* a-SiO2 (4.1 OH/nm²), methoxo(methyl)bis(methylcyclopentadienyl)hafnium adsorbed on a full inhibitor layer of butylphosphonic acid (bound by BuPO3H2 + OH* → PC4H10O3* + H2O; 3.4 per nm²), less one molecule per cell,, in-plane cell area 1.45 nm²: rev-vdW-DF2//r2SCAN+rVV10 (remark: not checked against measurements; a better pose may have been missed; one patch of a glass that a learned potential made; the slab has a lower form) ΔE_ads for the molecularly adsorbed state (negative = stable) -0.84 eV